Calculated properties

crystal & symmetry & functional & result \\
\hline
GaVNbC & P-6m2 & r²SCAN & modulus of the vanadium nuclear quadrupole coupling e²Qq/h 0.879 MHz; highest-frequency V NQR line 0.188 MHz; electric field gradient Vzz at C 0.17 ×10²¹ V/m²; asymmetry parameter of the electric field gradient at C 0.10 \\
SrNbO3 & R-3c & r²SCAN & modulus of the niobium nuclear quadrupole coupling e²Qq/h 2.74 MHz; highest-frequency Nb NQR line 0.456 MHz; electric field gradient Vzz at O 0.37 ×10²¹ V/m²; asymmetry parameter of the electric field gradient at O 0.15; modulus of the oxygen nuclear quadrupole coupling e²Qq/h 0.231 MHz; highest-frequency O NQR line 0.069 MHz \\
In2SrBa4 & R-3m & r²SCAN & modulus of the indium nuclear quadrupole coupling e²Qq/h 26.0 MHz; highest-frequency In NQR line 4.33 MHz \\
BiZnCa & C2/m & r2SCAN+rVV10 & modulus of the zinc nuclear quadrupole coupling e²Qq/h 15.7 MHz; highest-frequency Zn NQR line 4.30 MHz; electric field gradient Vzz at Bi 12.4 ×10²¹ V/m²; asymmetry parameter of the electric field gradient at Bi 0.45; modulus of the bismuth nuclear quadrupole coupling e²Qq/h 127 MHz; highest-frequency Bi NQR line 20.8 MHz \\
VCs3OF5 & I4mm & r2SCAN+U & modulus of the oxygen nuclear quadrupole coupling e²Qq/h 1.59 MHz; highest-frequency O NQR line 0.478 MHz \\
V2BaO2F8 & P-1 & r2SCAN+rVV10 & modulus of the vanadium nuclear quadrupole coupling e²Qq/h 1.49 MHz; highest-frequency V NQR line 0.295 MHz; electric field gradient Vzz at O -0.88 ×10²¹ V/m²; asymmetry parameter of the electric field gradient at O 0.40; modulus of the oxygen nuclear quadrupole coupling e²Qq/h 0.542 MHz; highest-frequency O NQR line 0.158 MHz \\
Cu2Pd8Nb & C2/m & r²SCAN & modulus of the copper nuclear quadrupole coupling e²Qq/h 3.47 MHz; highest-frequency Cu NQR line 1.94 MHz \\
In2NiBiS6 & P2_1/m & r2SCAN+rVV10 & modulus of the nickel nuclear quadrupole coupling e²Qq/h 33.0 MHz; highest-frequency Ni NQR line 18.3 MHz \\
SnMgCa2Cl8 & P2/m & r2SCAN+rVV10 & modulus of the magnesium nuclear quadrupole coupling e²Qq/h 2.12 MHz; highest-frequency Mg NQR line 0.612 MHz; electric field gradient Vzz at Sn 3.78 ×10²¹ V/m²; asymmetry parameter of the electric field gradient at Sn 0.26 \\
GdCrF6 & R-3 & r2SCAN+U & modulus of the chromium nuclear quadrupole coupling e²Qq/h 0.648 MHz; highest-frequency Cr NQR line 0.324 MHz; electric field gradient Vzz at F 8.82 ×10²¹ V/m²; asymmetry parameter of the electric field gradient at F 0.12 \\
CuNi2Co & Pmmm & r²SCAN & modulus of the nickel nuclear quadrupole coupling e²Qq/h 5.21 MHz; highest-frequency Ni NQR line 2.76 MHz; electric field gradient Vzz at Cu -0.44 ×10²¹ V/m²; asymmetry parameter of the electric field gradient at Cu 0.27; modulus of the copper nuclear quadrupole coupling e²Qq/h 2.32 MHz; highest-frequency Cu NQR line 1.17 MHz \\
copper aluminum diselenide & R3m & r²SCAN & modulus of the aluminum nuclear quadrupole coupling e²Qq/h 8.91 MHz; highest-frequency Al NQR line 2.67 MHz \\
AlAg5Mg2 & Pbam & r²SCAN & modulus of the aluminum nuclear quadrupole coupling e²Qq/h 2.80 MHz; highest-frequency Al NQR line 0.753 MHz \\
BaBi2F12 & P-1 & r2SCAN+rVV10 & modulus of the bismuth nuclear quadrupole coupling e²Qq/h 72.8 MHz; highest-frequency Bi NQR line 11.5 MHz \\
Sr2MgCu4Zn3 & P-4m2 & r²SCAN & modulus of the magnesium nuclear quadrupole coupling e²Qq/h 1.49 MHz; highest-frequency Mg NQR line 0.448 MHz \\
PdCaBaSi3 & Fmmm & r²SCAN & modulus of the calcium nuclear quadrupole coupling e²Qq/h 0.941 MHz; highest-frequency Ca NQR line 0.194 MHz; electric field gradient Vzz at Pd 17.0 ×10²¹ V/m²; asymmetry parameter of the electric field gradient at Pd 0.05; modulus of the palladium nuclear quadrupole coupling e²Qq/h 271 MHz; highest-frequency Pd NQR line 81.1 MHz \\
In3Pd2Zr3 & P-62m & r²SCAN & modulus of the palladium nuclear quadrupole coupling e²Qq/h 85.1 MHz; highest-frequency Pd NQR line 25.5 MHz; electric field gradient Vzz at In -9.31 ×10²¹ V/m²; asymmetry parameter of the electric field gradient at In 0.29; modulus of the indium nuclear quadrupole coupling e²Qq/h 174 MHz; highest-frequency In NQR line 28.8 MHz \\
Zn4CuPt3 & I4/mmm & r²SCAN & modulus of the zinc nuclear quadrupole coupling e²Qq/h 7.79 MHz; highest-frequency Zn NQR line 2.17 MHz \\
ZnCeSbO & P4/nmm & r²SCAN & modulus of the antimony nuclear quadrupole coupling e²Qq/h 46.1 MHz; highest-frequency Sb NQR line 13.8 MHz; electric field gradient Vzz at O -0.24 ×10²¹ V/m²; asymmetry parameter of the electric field gradient at O 0.85; modulus of the oxygen nuclear quadrupole coupling e²Qq/h 0.148 MHz; highest-frequency O NQR line 0.040 MHz \\
CoTi6Ge2 & P-62m & r²SCAN & modulus of the germanium nuclear quadrupole coupling e²Qq/h 49.5 MHz; highest-frequency Ge NQR line 8.25 MHz \\
Sn4CuTi & P4/mcc & r²SCAN & modulus of the copper nuclear quadrupole coupling e²Qq/h 4.88 MHz; highest-frequency Cu NQR line 2.44 MHz; electric field gradient Vzz at Sn -17.7 ×10²¹ V/m²; asymmetry parameter of the electric field gradient at Sn 0.28 \\
CuRhNiSr & R3m & r²SCAN & modulus of the copper nuclear quadrupole coupling e²Qq/h 29.7 MHz; highest-frequency Cu NQR line 14.8 MHz \\
C8H20N2NiO6 & P2_1/c & r2SCAN+rVV10 & modulus of the nickel nuclear quadrupole coupling e²Qq/h 28.8 MHz; highest-frequency Ni NQR line 14.9 MHz \\
Sr2MgGa4Ge3 & P-4m2 & r²SCAN & modulus of the magnesium nuclear quadrupole coupling e²Qq/h 7.00 MHz; highest-frequency Mg NQR line 2.10 MHz \\